Computed values

cubic TiCo (space group #221), (001) in-plane biaxial strain of +1.5% / MEAM (force field) / total energy per atom referenced to zero strain: 5.770 meV atom⁻¹ / average in-plane stress (σxx + σyy)/2 (tensile > 0): 4.936 GPa
Pt3In5Al (space group P3m1), -1.5% uniaxial strain along [0001], other dimensions held / MACE-MPA-0 (machine-learned potential) / total energy per atom referenced to zero strain: 1.938 meV atom⁻¹ / stress along the uniaxial loading direction (positive for tension): -1.922 GPa
SiO2 (space group Fddd), -0.5% uniaxial strain along [100] / non-SCC DFTB (tight binding) / total energy per atom referenced to zero strain: 0.123 meV atom⁻¹ / stress along the uniaxial loading direction (positive for tension): -0.601 GPa
orthorhombic Ga₄AlP₅ (space group #44), (010) in-plane biaxial strain of -0.5% / GFN1-xTB (tight binding) / total energy per atom referenced to zero strain: 0.499 meV atom⁻¹ / average in-plane stress (σxx + σyy)/2 (tensile > 0): -0.727 GPa
tetragonal CdZn₂O₃ (space group #119), (001) in-plane biaxial strain of +0.75% / LDA / total energy per atom referenced to zero strain: 0.347 meV atom⁻¹ / average in-plane stress (σxx + σyy)/2 (tensile > 0): 0.593 GPa
trigonal HgCd₃S₂Se₂ (space group #156), ε_biax = +3% in the (0001) plane, all other strains zero / Stillinger-Weber (force field) / total energy per atom referenced to zero strain: 20.02 meV atom⁻¹ / average in-plane stress (σxx + σyy)/2 (tensile > 0): 3.857 GPa
orthorhombic Ga₃AsSb₂ (space group #44), under uniaxial strain of -0.5% in the [010] direction / BLYP / total energy per atom referenced to zero strain: 0.178 meV atom⁻¹ / stress along the uniaxial loading direction (positive for tension): -0.372 GPa
MoS₂, two-dimensional structure, under an in-plane biaxial strain of +1.6% / PBE / total energy per atom referenced to zero strain: 7.780 meV atom⁻¹ / average in-plane stress σ2D (+ tensile, − compressive): 2.572 N/m
tetragonal NbP (space group #109), (001) in-plane biaxial strain of +1% / PBE / total energy per atom referenced to zero strain: 3.533 meV atom⁻¹ / average in-plane stress (σxx + σyy)/2 (tensile > 0): 3.593 GPa
monoclinic KLiNb₂O₆ (space group #5), (001) in-plane biaxial strain of +0.8% / PBEsol / total energy per atom referenced to zero strain: 0.912 meV atom⁻¹ / average in-plane stress (σxx + σyy)/2 (tensile > 0): 1.683 GPa
tetragonal Sr₂TiSnO₆ (space group #87), under uniaxial strain of -0.8% in the [100] direction / MACE-MPA-0 (machine-learned potential) / total energy per atom referenced to zero strain: 0.552 meV atom⁻¹ / stress along the uniaxial loading direction (positive for tension): -1.719 GPa
BaTiO3 (space group Amm2), -1.2% biaxial strain in the (001) plane / PBEsol / total energy per atom referenced to zero strain: 4.418 meV atom⁻¹ / average in-plane stress (σxx + σyy)/2 (tensile > 0): -4.444 GPa
monoclinic Pb₅Se₂Te₃ (space group #12), ε_biax = +1% in the (001) plane, all other strains zero / LDA / total energy per atom referenced to zero strain: 2.414 meV atom⁻¹ / average in-plane stress (σxx + σyy)/2 (tensile > 0): 1.255 GPa
Sn2SSe (space group R-3m), -1.5% biaxial strain in the (11-20) plane / PBEsol / total energy per atom referenced to zero strain: 3.549 meV atom⁻¹ / average in-plane stress (σxx + σyy)/2 (tensile > 0): -1.556 GPa
NbSSe (space group P-6m2), +3% uniaxial strain along [0001] / LDA / total energy per atom referenced to zero strain: 3.277 meV atom⁻¹ / stress along the uniaxial loading direction (positive for tension): 1.572 GPa
CsCl-type YZn, (111) in-plane biaxial strain of -2% / PET-MAD-S 1.6 (machine-learned potential) / total energy per atom referenced to zero strain: 7.038 meV atom⁻¹ / average in-plane stress (σxx + σyy)/2 (tensile > 0): -2.546 GPa
CdI2-type HfSe₂, (0001) in-plane biaxial strain of +0.8% / PET-OMAD-S+D3(BJ) (machine-learned potential) / total energy per atom referenced to zero strain: 1.132 meV atom⁻¹ / average in-plane stress (σxx + σyy)/2 (tensile > 0): 0.995 GPa
monoclinic Bi₂SbGaTe₆ (space group #8), (100) in-plane biaxial strain of +0.5% / rev-vdW-DF2 / total energy per atom referenced to zero strain: 0.242 meV atom⁻¹ / average in-plane stress (σxx + σyy)/2 (tensile > 0): 0.274 GPa
monoclinic NaCoZr₂F₁₁ (space group #12), under uniaxial strain of +1% in the [010] direction / PBEsol (remark: doubtful) / total energy per atom referenced to zero strain: 0.520 meV atom⁻¹
tetragonal TeSe₂ (space group #96), (110) in-plane biaxial strain of -1% / PBE / total energy per atom referenced to zero strain: 1.241 meV atom⁻¹ / average in-plane stress (σxx + σyy)/2 (tensile > 0): -0.427 GPa
tetragonal BaCaTi₂O₆ (space group #123), ε_biax = +2.4% in the (110) plane, all other strains zero / LDA / total energy per atom referenced to zero strain: 18.27 meV atom⁻¹ / average in-plane stress (σxx + σyy)/2 (tensile > 0): 10.11 GPa
monoclinic Al₂TaNbO₈ (space group #8), under uniaxial strain of -1.5% in the [010] direction / PBEsol / total energy per atom referenced to zero strain: 2.593 meV atom⁻¹ / stress along the uniaxial loading direction (positive for tension): -4.404 GPa
TiSiC2 (space group P63mc), +1% biaxial strain in the (0001) plane / PBE / total energy per atom referenced to zero strain: 2.443 meV atom⁻¹ / average in-plane stress (σxx + σyy)/2 (tensile > 0): 3.284 GPa
8H-ZnS, (0001) in-plane biaxial strain of -1.5% / MACE-MPA-0 (machine-learned potential) / total energy per atom referenced to zero strain: 4.366 meV atom⁻¹ / average in-plane stress (σxx + σyy)/2 (tensile > 0): -2.361 GPa